r²SCAN+rVV10 run on amorphous SiO2 with 4.1 OH/nm², loss peak (mostly the O-H stretch of OH bonded to Si) in the infrared difference spectrum (after less before, reacting groups only, field normal to the surface, 20 cm-1 line width) of the step O-H* + O-Ru(C5H5)* → (O)2Ru* + CpH (earlier: RuCp2 binds at O-H and loses Cp as CpH), 1.5 nm² cell (remark: such values missed their lab check in r2SCAN+rVV10; one small patch, and a learned potential made the glass; the product may have lower forms) finished: wave number (harmonic) = 3845 1/cm
DFT (PBEsol) run on amorphous InGaZnO4 with 6.9 OH/nm², band of the bend of OH bonded to Ga (the higher in wavenumber of 2 such; one mode per cell) at the reacting site before the step O-H* + WF6 → O-WF5* + HF, 1.2 nm² cell (remark: such values missed their lab check in r2SCAN+rVV10; one small patch, and a learned potential made the glass) finished: wave number (harmonic) = 1018 1/cm
DFT (PBEsol) run on clean Mo(110) surface, band of the symmetric C-H stretch of CH3 bonded to Si (one mode per cell) at the reacting site after the step SiHMe3 → SiMe3* + H*, 1.1 nm² cell (remark: such values missed their lab check in r2SCAN+rVV10; the product may have lower forms) finished: wave number (harmonic) = 2937 1/cm
r²SCAN+rVV10 run on β-Si3N4(0001) with surface densities of 6.0 nm⁻² for OH and 6.0 nm⁻² for NH, loss peak (mostly the N-H stretch of hydrogen-bonded NH bonded to two Si) in the infrared difference spectrum (after less before, reacting groups only, field normal to the surface, 20 cm-1 line width) of the step O-H* + HfCl4 → O-HfCl3* + HCl, 1.5 nm² cell (remark: such values missed their lab check in r2SCAN+rVV10; the product may have lower forms) finished: wave number (harmonic) = 3406 1/cm